Computed values

Task: estimate the vdW-DF2 result for MnPdS2 [R-3m].
Answer: DOS within ~0.2 eV of E_F 0.572 states/eV per atom, ⟨v_F⟩ 2.473 10⁵ m/s, spin polarisation of the electronic states near the Fermi level -16.49 % and maximum spin magnetic moment on a single atom 2.747 μB

Task: estimate the GGA-PBEsol result for Zr6CoSe2 [P31m].
Answer: a-axis length 7.418 Å and c-axis length 3.533 Å

Q: What does GGA-PBEsol give for a manganese-on-vanadium substitution in VW2Si6 [I4/mmm] (1/4 substitution)?
A: The DOS within ~0.4 eV of E_F is 0.244 states/eV per atom.

Q: What does HSE give for AgCuGa2Se4 [I-4]?
A: The bulk modulus B is 60 GPa.

Q: What does r²SCAN give for a neutral tin vacancy (site 2 of 3) in SnGe [P-6m2] (36-atom simulation cell) (remark: doubtful: the moment doesn't fit the electron count, so bands are partly filled on this k-mesh)?
A: The total spin magnetic moment of the cell is 0.726 μB and the maximum spin magnetic moment on a single atom is 0.151 μB.

Task: estimate the HSE result for the (110) surface plane of WTiO4 [Pmc21] (7.2 Å thick) (remark: doubtful: this k-mesh is coarse for a metal).
Answer: ionization potential 5.1 eV

Q: What does vdW-DF-cx give for a gold-on-magnesium substitution in MgGeO3 ilmenite (1/8 substitution)?
A: The total spin magnetic moment of the cell is 1 μB and the maximum spin magnetic moment on a single atom is 0.484 μB.

Task: estimate the r²SCAN result for CdBe2HgTe4 [I-42m].
Answer: effective mass of electrons 0.27 m_e

Q: What does LDA give for a (110) slab of PtAl (roughly 9 Å in thickness, outermost Al sites occupied by Si)?
A: The DOS within ~0.2 eV of E_F is 0.410 states/eV per atom.

Task: estimate the r²SCAN result for a neutral yttrium interstitial in Mg3Y3CuZnGa [P3] (27-atom simulation cell).
Answer: maximum displacement of a host atom from its unrelaxed position 2.310 Å

Q: What does r²SCAN give for Ga4PSb3 [P-43m]?
A: The Voigt–Reuss–Hill shear modulus is 38.19 GPa, the modulus of elasticity (Hill average) is 94.44 GPa, the C11 is 96.64 GPa, the C12 is 41.31 GPa, the C44 is 47.39 GPa and the Poisson's ratio (Hill) is 0.237.

Q: What does r²SCAN give for GdLa2O3 [P-3m1]?
A: The formation energy from the elements is -3.0 eV atom⁻¹.

Task: estimate the MS-B86bl result for Ca3Pt6PdB2 [C2/m].
Answer: DOS within ~0.4 eV of E_F 0.260 states/eV per atom

Task: estimate the r²SCAN result for Rh3NiAl4 [P4/mmm].
Answer: spectral reflectance at 589 nm 47.63 %, n at 589 nm 2.515, k at 589 nm 2.619, n at 193 nm 2.350 and k at 193 nm 1.741

Task: estimate the HSE result for a neutral silver-on-lanthanum antisite (17-fold site) in La3Ag5Zn6 [C2/m] (28 atoms per supercell, pure elements as reference) (remark: doubtful: it includes the strain energy of another functional's geometry).
Answer: E_form 2.0 eV

Task: estimate the r2SCAN+rVV10 result for HfTiMoPd [P4mm].
Answer: DOS within ~0.2 eV of E_F 0.643 states/eV per atom and ⟨v_F⟩ 3.931 10⁵ m/s